DFT results

underdense amorphous InGaZnO₄ of density 5.53 g/cm³, O atom (bonded to 1 In and 2 Ga; 2.97 Å from the defect) at an O vacancy holding one H (charge -1; as H on metal; the missing O was bonded to 2 In and 1 Ga; nearest metals Ga at 2.0 Å, In at 2.6 Å, In at 2.9 Å, Ga at 2.9 Å and Zn at 3.3 Å) / HSE06 on r2SCAN geometries (remark: such values missed their lab check; a learned potential made the glass; metals trap two of the electrons, and in HSE06 such forms are almost never as stable as charge +1) / ¹⁷O quadrupolar coupling constant C_Q 5.11 MHz